Calculated properties

Calculations on PbHgF4 (I41/amd) with r2SCAN+rVV10 yield a V/N of 15.4 A^3/atom.